First-principles data

We ran r2SCAN+rVV10 on a rearranged, otherwise clean β-Si3N4(0001) slab with HF adsorbed at an areal density of 2.7 nm⁻² (1.50 nm² surface cell) (remark: a rebuilt layer, which a real surface needn't reach; from a provisional projection) and found that its average Si-N back-bond ICOHP before surface modification (bonds that stay intact, surface Si that receives 1 added F) is -8.61 eV and its mean ICOHP per intact Si–N back bond in the modified surface, surface Si carrying 1 added F is -8.09 eV.